{"formula": "amorphous GaZnO_x (Ga/Zn = 1/5)", "case": "Zn atom (bonded to 3 O and 1 H; to 4 O without the defect; 1.92 Å from the defect) at an O vacancy holding one H (charge +1; as H on metal; the missing O was bonded to 1 Ga and 2 Zn; nearest metals Ga at 1.7 Å, Zn at 1.9 Å, Zn at 2.1 Å, Ga at 3.2 Å and Zn at 3.2 Å)", "xc": "LAK on r2SCAN geometries", "remark": "such values missed their lab check; a learned potential made the glass", "⁶⁷Zn quadrupole coupling constant (C_Q) [MHz]": 34.4}
{"formula": "amorphous InZnO_x (In/Zn = 1/5)", "case": "Zn atom (bonded to 4 O; 3.08 Å from the defect) at interstitial H (charge +1; as a hydroxyl; nearest metals Zn at 2.2 Å, Zn at 2.4 Å, Zn at 2.5 Å, Zn at 2.6 Å and Zn at 3.0 Å)", "xc": "HSE06 on r2SCAN geometries", "remark": "such values missed their lab check; a learned potential made the glass; includes a lasting rearrangement of the glass", "⁶⁷Zn quadrupole coupling constant (C_Q) [MHz]": 23.6}
{"formula": "amorphous In-Zn oxide (In:Zn = 1:2)", "case": "Zn atom (bonded to 5 O; to 4 O without the defect; 2.72 Å from the defect) at interstitial H (charge -1; as a hydroxyl; nearest metals Zn at 2.5 Å, Zn at 2.7 Å, In at 2.8 Å, Zn at 2.8 Å and In at 3.1 Å)", "xc": "HSE06 on r2SCAN geometries", "remark": "such values missed their lab check; a learned potential made the glass; it may ionize in a larger cell; metals trap two of the electrons, and in HSE06 such forms are almost never as stable as charge +1; includes a lasting rearrangement of the glass", "⁶⁷Zn quadrupole coupling constant (C_Q) [MHz]": 24.3}
{"formula": "amorphous GaZnO_x (Ga/Zn = 1/2)", "case": "Zn atom (bonded to 4 O; 3.29 Å from the defect) at interstitial H (charge -1; as a hydroxyl; nearest metals Zn at 2.4 Å, Zn at 2.4 Å, Ga at 2.5 Å, Zn at 2.9 Å and Zn at 3.1 Å)", "xc": "HSE06 on r2SCAN geometries", "remark": "such values missed their lab check; a learned potential made the glass; metals trap two of the electrons, and in HSE06 such forms are almost never as stable as charge +1; includes a lasting rearrangement of the glass", "⁶⁷Zn quadrupole coupling constant (C_Q) [MHz]": 19.1}